Calculated properties

[PBEsol on r2SCAN geometries] amorphous Ni₅₀Zr₅₀ with one Ni atom replaced by Na, mean over sites (remark: not checked against measurements; a learned potential made the glass; only 2 sites gave a value): substitutional formation energy referenced to bulk Na and bulk Ni = 3.36 eV
[PBEsol] lattice diffusion of N in fcc Au (remark: the same calculation in r2SCAN missed its lab check): ΔEm, N interstitial = 0.73 eV
[rev-vdW-DF2] antiparallel bilayer of GaSe-type InS on SnSe₂ in AbC AccA stacking, sites lettered from the bottom, anions in capitals, strained to a common lattice (remark: not checked against measurements): calculated band gap Eg = 0.72 eV
[PBEsol + transition-state theory with r2SCAN vibrations] Al3Ir in P63/mmc, Al on Ir's site paired with one Ir vacancy (remark: the same calculation in r2SCAN missed its lab check on diffusion in compounds; its lowest form is Al vacancy plus 2 × Al on Ir's site; a lower path may exist; may depend on the cell's size; may not be converged with the cell's size; the crystal distorts easily, so it may depend on the cell; an unusually large prefactor, for which the harmonic approximation is untested): lg D of the migrating defect in the [001] direction (c axis), D in cm² s⁻¹, 300 °C = -28.6
[rev-vdW-DF2//r2SCAN+rVV10] α-AlF₃(011̄2), five-coordinated site, reaction Al(acnac)3* → Al vacancy + Al(acnac)3(g) (acnac = 4-iminopent-2-en-2-olate) at a top Al atom (originally bonded to 5 F), 1.92 nm² cell (remark: not checked against measurements; a state may be metastable): desorption energy of the etching product = 3.68 eV
[LAK on r2SCAN geometries] amorphous In-Ga oxide (In:Ga = 1:2), O atom (bonded to 2 In and 1 Ga; 3.62 Å from the defect) at an O vacancy (charge 0; the missing O was bonded to 3 In and 1 Ga; nearest metals In at 1.7 Å, Ga at 2.1 Å, In at 2.3 Å, In at 2.4 Å and Ga at 3.0 Å) (remark: such values missed their lab check; a learned potential made the glass): C_Q(¹⁷O) = 4.06 MHz
[ωB97M-V/SMD//B3LYP-D4 with no outer waters] [Rh(C₆H₅N₃)(OH)(H₂O)₄]²⁺(aq), octahedral, singlet, ligand bound by 1 ring N, protonated at ring N; ligand, in any protonation state: benzotriazole: IAO charge on Rh = 1.35 e, intrinsic atomic orbital charge on the benzotriazole ligand = 0.34 e, OH ligand charge (IAO) = -0.52 e, average intrinsic atomic orbital (IAO) charge per coordinated water molecule = 0.21 e, q_IAO(most positive H) = 0.450 e
[LAK on r2SCAN geometries] a-InGaZnO (In:Ga:Zn = 3:1:1), O atom (bonded to 3 In and 1 Zn at 2.03 to 2.26 Å), defect-free, quenched sample 6 (remark: such values missed their lab check; a learned potential made the glass): C_Q(¹⁷O) = 2.38 MHz
[r2SCAN-D4//ωB97X-D3(BJ)] gas-phase protolytic ligand exchange between PtF₆ and CH₃C(O)OH forming Pt(CH₃C(O)O)F₅ and HF (remark: the same calculation in ωB97M-V missed its lab check on transition metals' reaction enthalpies; strong spin-orbit coupling is left out): ΔH_rxn at 298 K = -47.3 kJ mol⁻¹
[RPBE at r2SCAN's lattice] zinc-blende Si₀.₅Ge₀.₅, Ge-site Sn neighboring F in an interstitial position, an ordered alloy, charge +1, C1 but nearly Cs symmetry (remark: the defect has a further local mode, which wasn't calculated): F–Si bond length at the defect (64-site supercell, single k-point) = 1.702 angstrom
[r2SCAN-D4//ωB97X-D3(BJ)] gas-phase dissociative ionization e⁻ + VH(vinyl)3 → V(vinyl)3⁺ (rearranged) + H + 2 e⁻ (remark: not checked against measurements): thermodynamic threshold energy at 0 K = 8.39 eV
[CCSD(T)//ωB97X-D3(BJ)] gas-phase formation of In(CH₃S)(CH₃)₂ and CH₄ from In(CH₃)₃ and CH₃SH by protonolysis: ΔH_rxn at 298 K = -116.3 kJ mol⁻¹
[rev-vdW-DF2] the reaction AlH(CH3)2* + NiCl2* → AlH(CH3)2Cl* + NiCl* on Al-terminated NiAl(100): Ni-Cl separation at the saddle point for the dissociating bond = 3.06 angstrom, transition-state Al–Cl distance for the bond being formed = 3.72 angstrom, ν_imag of the transition state (magnitude, slab frozen) = 65 cm^-1, Bader charge on the adsorbate in the transition state (net) = -3.61 e, zero-point energy correction to the forward activation energy = 0.00 eV
[a mean-field microkinetic model on rev-vdW-DF2 (worse than guessing on published processes)] thermal-mode ALD Ru on Ru(0001) (precursor: Ru(CH₂CHCHCH₂)(CO)₃, co-reactant: H₂), doses: 10 Pa for 2 s then 100 Pa for 10 s, with 5 s purges (remark: this model missed its lab check; the precursor already loosens a ligand as it lands; the model has no sink for the precursor's carbon, so any that stays limits growth; no growth of Ru, with solid C favoured; that may be false, as this functional puts deposition too far uphill): net Ru GPC at 300 °C = 0.051 atoms/nm²
[r2SCAN] wurtzite AlN in P63mc, P on N's site, net spin 0 μB at charge +2 and 1 μB at charge +1, in a metastable form at charge +2 (remark: one charge would lose its carrier to a band; from an extrapolated curve; such values missed their lab check): relaxation energy in charge state +2, from the equilibrium geometry of charge state +1 = 0.61 eV
[harmonic transition-state theory on RPBE//rev-vdW-DF2] reaction CoCp(CO)2* → CoCp(CO)* + CO* on Si-terminated CoSi2(111) precovered with 6.1 I per nm², 1.49 nm² cell (remark: the layer rearranges into a higher form than its reference, and a lower one may exist; the search may have missed a lower arrangement of the layer; may be too fast, as any rise to the separated fragments isn't counted; the reactant is unbound in this method, so this means little): 200 °C forward rate constant, log10(k/s⁻¹) = -29.4, 300 °C forward rate constant, log10(k/s⁻¹) = -22.6, 400 °C forward rate constant, log10(k/s⁻¹) = -17.8
[r2SCAN on HSE06 geometries] zircon-type hafnium orthosilicate, Hf-site Zn, charge -1, spin 1/2, about Cs symmetry, nucleus: O with 1 Si at 1.61 Å and 2 Hf at 2.12 to 2.25 Å, 2.67 Å from the atom with the most spin, mean of 2 alike (remark: this charge is never the stable one; in a test radical the isotropic part was over 25% off the all-electron value): ¹⁷O isotropic hyperfine coupling constant = -1.82 MHz, ¹⁷O anisotropic HFCC A_aniso (A∥ = A_iso + 2A_aniso) = -5.29 MHz
[r2SCAN on r2SCAN+rVV10 geometries] bare Mo(110), N atom (in C8H20N2Si; bonded to 2 C and Si) of reacted SiH2(NEt2)2 (split into C8H21N2Si (on Mo) and H (on Mo)), coverage 0.65 per nm² (remark: other products may be lower): ground-state QTAIM charge of N = -1.54 e, N Bader charge (core-hole state, incl. hole charge) = -1.34 e, adsorbate Bader electron gain in the core-hole state (overstates charge transfer) = 0.60
[r2SCAN+rVV10] otherwise clean InN(11-20), reaction H* + H* → H2(g) (recombinative desorption) at two bonded surface atoms (In-H and N-H), 1.40 nm² cell (remark: not checked against measurements): reaction energy with products at infinite separation = 1.41 eV, reaction energy with products still adsorbed = 1.28 eV, energy needed to release the adsorbed product into the gas phase = 0.13 eV
[r2SCAN] Ta4N3 in I4/mmm, Cu on Ta's site, vacancy-ordered rock-salt structure, the lowest of the inequivalent sites (remark: not checked against measurements; the ideal crystal is unstable in this method): defect formation energy of dissolved Cu, chemical potentials fixed by bulk Cu and bulk Ta = 1.61 eV
[LAK on r2SCAN geometries] a-InGaZnO (In:Ga:Zn = 5:1:3), O atom (bonded to 4 In; 2.78 Å from the defect) (the higher in coupling of 2 such) at an O vacancy (charge 0; the missing O was bonded to 4 In; nearest metals In at 1.8 Å, In at 1.9 Å, In at 1.9 Å, In at 3.6 Å and In at 3.7 Å) (remark: such values missed their lab check; a learned potential made the glass): C_Q(¹⁷O) = 2.16 MHz
[r2SCAN molecular dynamics] initially bare monoclinic HfO2(-111), after adding 10.7 HF per nm², one impact of a neutral 25 eV Ar atom, incident along the normal, on a line that passes 1.26 Å from H 0.3 Å below the top and 1.79 Å from F 0.2 Å below the top, slab at 0 K, depths below the host's highest atom, negative above it (remark: the total energy wasn't well conserved; one trajectory, not a mean): substrate kinetic energy Ek at 35.8 fs = 6.20 eV, substrate kinetic energy Ek at 44.8 fs = 5.49 eV, substrate kinetic energy Ek at 84.7 fs = 9.06 eV, substrate kinetic energy Ek at 118.7 fs = 8.44 eV, substrate kinetic energy Ek at 134.4 fs = 9.87 eV, substrate kinetic energy Ek at 166.2 fs = 9.68 eV
[RPBE//r2SCAN+rVV10] fluorinated anatase TiO₂(101) carrying 10.3 F/nm², reaction Ti* + 4 F* + 3 Ga(NMe2)3(g) → Ti vacancy + TiF(NMe2)3(g) + 3 GaF(NMe2)2(g) at a top Ti atom (originally bonded to 4 O and 2 F), 1.16 nm² cell (remark: r2SCAN+rVV10 missed its lab check on which materials etch): overall reaction energy per removed atom = 1.64 eV
[PBEsol on HSE06 geometries] baddeleyite (zirconium oxide), O-site Cl neighboring O-site F, charge -1, spin 1/2, on the O site with 3 Zr at a mean 2.09 Å and the O site with 3 Zr at a mean 2.09 Å, about C1 symmetry, nucleus: Zr with 6 O at 2.09 to 2.37 Å and 1 Cl at 2.49 Å, with the most spin (remark: hardly checked against measurements for such a metal; this charge is never the stable one; the orbital term is left out, and may be large; the isotropic part lacks core polarization): Zr-91 spin-dipolar hyperfine constant A_dip (A∥ = A_iso + 2A_dip) = -8.55 MHz
[LAK on r2SCAN geometries] non-crystalline In-Zn oxide of metal composition In:Zn = 5:1, O atom (bonded to 4 In; 3.61 Å from the defect) at an O vacancy (charge +2; the missing O was bonded to 3 In; nearest metals In at 2.5 Å, In at 2.6 Å, In at 2.6 Å, In at 3.4 Å and In at 3.4 Å) (remark: such values missed their lab check; a learned potential made the glass): C_Q(¹⁷O) = -2.95 MHz
[r2SCAN on HSE06 geometries] B1 magnesia, O-site N neighboring Mg-site Ti, charge 0, spin 1/2, about C4v symmetry, nucleus: O with 6 Mg at 2.09 to 2.10 Å, 4.71 Å from the atom with the most spin, mean of 8 alike: e²qQ/h for ¹⁷O = 0.05 MHz, net unpaired spin inside the atomic Voronoi polyhedron = 0.001 electrons
[PBE0-D4//rev-vdW-DF2] solid Mg(C6H8B)2 (C6H8B has SMILES CB1C=C[CH-]C=C1), molecular crystal, space group P21/c, 2 formula units per primitive cell (remark: the same calculation in rev-vdW-DF2 missed its lab check on differences between like compounds; melting and decomposition are ignored; this method overstates metal-organics' vapor pressures, on average over tenfold; a very soft mode may overstate the entropy and pressure): decimal logarithm of the saturated vapour pressure in Pa at 25 °C = 2.6, decimal logarithm of the saturated vapour pressure in Pa at 75 °C = 4.6, decimal logarithm of the saturated vapour pressure in Pa at 125 °C = 6.0, temperature giving 1 Torr saturation vapor pressure over the solid = 288 K
[r2SCAN+rVV10//rev-vdW-DF2] SiHCl3 adsorbed on Si-terminated MnP-type RhSi(011) (axes b < a < c) precovered with 3.8 PF3 per nm², 1.58 nm² cell (remark: the same calculation in rev-vdW-DF2 missed its lab check on clean surfaces; it binds differently on the clean surface): adsorption energy penalty vs. the clean surface (positive = weaker binding) = 0.09 eV
[r2SCAN] AuAl2 in Fm-3m, He trapped at a vacancy of Al, He next to 7 Al and 6 Au, including the vacancy's formation, He taken from He gas, removed Al referred to the pure element (remark: not checked against measurements; a site further from the vacancy may bind it more): heat of solution without zero-point correction = 2.97 eV, zero-point-corrected energy of solution ΔE_sol = 3.05 eV
[harmonic transition-state theory on r2SCAN+rVV10//rev-vdW-DF2] CH₃CH(CH₂)CH₃ transfer from adsorbed Al(CH₃CH(CH₂)CH₃)(Cp) to the Al/Ir-terminated IrAl(110) surface leaving adsorbed Al(Cp) (remark: the same calculation in rev-vdW-DF2 missed its lab check on barriers; an adsorbate's ring lies on the surface, and has nearly left its metal; the barrier may be far too high, as the top wasn't joined to the reactant; no saddle, as the path falls straight to the products): 200 °C forward rate constant, log10(k/s⁻¹) = -1.1, 300 °C forward rate constant, log10(k/s⁻¹) = 1.5, 400 °C forward rate constant, log10(k/s⁻¹) = 3.4
[r2SCAN+rVV10] freestanding anatase-phase (I41/amd) TiO₂ nanosheet with (101) faces and 6 cation layers, 2×1 cell, bare, doped with 2 La for Ti and 1 O vacancy per 39 Å² cell, dopants in the outermost cation layer (remark: not checked against measurements): mean doping-induced bond-vector change in cation layer 1 from the dopant-side face = 1.25 angstrom, mean doping-induced bond-vector change in cation layer 2 from the dopant-side face = 0.22 angstrom, mean doping-induced bond-vector change in cation layer 3 from the dopant-side face = 0.09 angstrom, mean doping-induced bond-vector change in cation layer 4 from the dopant-side face = 0.04 angstrom, mean doping-induced bond-vector change in cation layer 5 from the dopant-side face = 0.02 angstrom, mean doping-induced bond-vector change in cation layer 6 from the dopant-side face = 0.01 angstrom
[ωB97M-V/C-PCM//B3LYP-D4] Si–Si bond cleavage by water in the Si cluster model SiF₃-SiH₂F in the aqueous phase, 3 further explicit waters, in pure water, associative path (remark: this method missed its lab check): Gibbs free energy barrier at 25 °C (largest rise from the reactants or any preceding minimum) = 92.4 kJ mol⁻¹, decadic logarithm of the Eyring–Polanyi rate per bond in s⁻¹ at 25 °C in neat water = -3.4